DFT results

SCAN run on hexagonal CsH (cesium hydride) in P63/mmc finished: calculated VBM–CBM gap = 2.5 eV [measured: CsH (Fm-3m): band gap = 4.4 eV (at zero pressure)]
hybrid DFT (HSE06) run on orthorhombic Pt3Sc2Zn3Zr in Amm2 finished: density of electronic states g(E) within roughly 0.4 eV on either side of the Fermi level = 0.577 states/eV per atom, highest Γ-point phonon frequency of the simulation cell = 219.3 1/cm
DFT (r2SCAN) run on B2 CoTi, point defect Bi_Ti, sublattice concentration 1/16 finished: lattice parameter a = 3.006 Å, average nearest-neighbor distance at the 8-coordinate dopant site = 2.700 Å, change in average atomic volume = 1.790 %
PET-OMat-S (machine-learned potential) run on orthorhombic AgAlSTe in I212121 finished: volume = 26 Å3/atom
DFT (LDA) run on rhombohedral Cl6InNa3 in R3, point defect Hg_Na (site 3 of 3), sublattice concentration 1/9 (remark: doubtful: it includes the strain energy of another functional's geometry) finished: ΔE_sub = 3.8 eV
DFT-PBEsol run on tetragonal FeVO4 (iron vanadate) in I-4m2, point defect Sn_V, sublattice concentration 1/4 finished: calculated largest gap near E_F = 0.888 eV, calculated energy separation between the highest filled and lowest empty states = 0.000 eV [measured: undoped FeVO4 (P-1): optical gap = 2.1 eV]
r2SCAN+D3(BJ)-ATM run on orthorhombic Ag2Se (silver selenide) in Pnma, (010) surface, 4.8 Å thick finished: surface formation energy = 0.5 J/m2
WC run on orthorhombic Al4CO4 (aluminum tetraoxycarbide) in Cmc21, point defect Cr_Al (site 2 of 3), sublattice concentration 1/24 finished: calculated energy separation between the highest filled and lowest empty states = 0.566 eV